NaFe$_2$As$_2$ (I4/mmm, #139) | DFT-HSE06 | theoretical smallest valence-to-conduction band separation at the same k-point 0.69 eV